Computed values

Within DFT-HSE06, a Hg(Al) center in aluminium nitride (AlN) (charge +1, spin 1, about Cs symmetry, nucleus: Al with 4 N at 1.87 to 1.89 Å, 1.89 Å from the atom with the most spin, mean of 2 alike) (remark: the sign means little, as η is near 1) is found to have a quadrupole coupling eQVzz/h of ²⁷Al of 3.71 MHz and a field-gradient asymmetry η of 0.92.
Within PBEsol on HSE06 geometries, an Os(Al) center in corundum (aluminium oxide) (charge +1, spin 1, about C1 symmetry, nucleus: Al with 6 O at 1.85 to 1.97 Å, 3.3 Å from the atom with the most spin) (remark: not fully relaxed) is found to have a quadrupole coupling eQVzz/h of ²⁷Al of -1.33 MHz and a net spin on the atom (in its Voronoi cell) of 0.007 electrons.
The Al(Hf)-F(O) complex in polar orthorhombic hafnium dioxide [Pca21] (charge +1, spin 1/2, on the O site with 3 Hf at a mean 2.10 Å, about C1 symmetry, nucleus: Al with 5 O at 1.88 to 1.98 Å, part of the defect, 1.89 Å from the atom with the most spin) was studied in DD-PBE0 on HSE06 geometries (remark: a lower, rearranged state exists; the electron may be partly the host's own), where its quadrupole coupling eQVzz/h of ²⁷Al equals 11.1 MHz and its net spin on the atom (in its Voronoi cell) equals -0.011 electrons.
Within r²SCAN on HSE06 geometries, the Al(Si)-Cl(C) complex in 4H-carborundum [P63mc] (4H polytype, charge -1, spin 1/2, on the hexagonal site of C and the quasi-cubic site of Si, about C1 symmetry, nucleus: Al with 3 C at 1.92 to 1.93 Å and 1 Cl at 2.25 Å, part of the defect, 3.8 Å from the atom with the most spin) is found to have a quadrupole coupling eQVzz/h of ²⁷Al of 24.4 MHz and a net spin on the atom (in its Voronoi cell) of 0.000 electrons.
The Al(Si)-Al(Si) complex in sinoite (disilicon dinitride oxide) (charge +1, spin 3/2, about C1 symmetry, nucleus: Al with 1 O at 1.67 Å and 3 N at 1.79 to 1.89 Å, part of the defect, 1.88 Å from the atom with the most spin) was studied in DFT-HSE06, where its quadrupole coupling eQVzz/h of ²⁷Al equals -10.9 MHz, its field-gradient asymmetry η equals 0.74, its net spin on the atom (in its Voronoi cell) equals -0.004 electrons, its net s spin on the atom (in its PAW sphere) equals -0.005 electrons, its net p spin on the atom (in its PAW sphere) equals -0.010 electrons and its net d spin on the atom (in its PAW sphere) equals 0.003 electrons.